| Compound | Symmetry | System | Theory | Lattice thermal conductivity along c at 300 K by the Boltzmann equation in r2SCAN [W/(m K)] | experimental value |
|---|---|---|---|---|---|
| zinc-blende BP | F4̄3m, #216 | temperature: 300 | r²SCAN | 470.78 | thermal conductivity = 540 W/(m K) |
| LuAl3(BO3)4 | R32 | temperature: 300 | r²SCAN | 10.15 | - |
| MgH2 | Pa-3 | temperature: 300 | r²SCAN | 11.72 | - |
| TaOBr₂ | Pmmn, #59 | temperature: 300 | r2SCAN+rVV10 | 10.75 | - |
| NaLa2TaO6 | P21/c | temperature: 300 | r²SCAN | 2.00 | - |
| PbSc2S4 | Pnma | temperature: 300 | r2SCAN+rVV10 | 0.67 | - |
| delafossite AgRhO2 | R-3m | temperature: 300 | r²SCAN | 39.20 | - |
| MgAl₂As₂Se₂S₂ | P3̄m1, #164 | temperature: 300 | r2SCAN+rVV10 | 0.82 | - |
| Ho₃BiO₃ | C2/m, #12 | temperature: 300 | r²SCAN | 1.60 | - |
| InAl₃(BO₃)₄ | R32, #155 | temperature: 300 | r²SCAN | 10.61 | - |
| Ba₃HfSiSe₇ | P6₃, #173 | temperature: 300 | r2SCAN+rVV10 | 1.48 | - |
| zinc-blende GaAs | F-43m | - | r²SCAN | 44.24 | thermal conductivity = 46 W/(m K) (typical value) |
| Cu₄TiSe₄ | P4̄3m, #215 | temperature: 300 | r²SCAN | 3.36 | - |
| Mg₂VN₃ | Pna2₁, #33 | temperature: 300, grain: 20 | r²SCAN | 36.87 | - |
| M'-YTaO₄ | - | temperature: 300 | r²SCAN | 7.61 | - |
| RhBO₃ | R3̄c, #167 | temperature: 300 | r²SCAN | 59.04 | - |